DFT results

## c-Si, complex of a substitutional Au impurity and a substitutional Sb impurity, charge +1, spin 1/2, about Cs symmetry
PBEsol on HSE06 geometries results
remark: the ground state is unsure
spin population summed over all Au atoms: 0.14 electrons
spin population summed over all Sb atoms: 0.02 electrons
spin population summed over all Si atoms: 0.84 electrons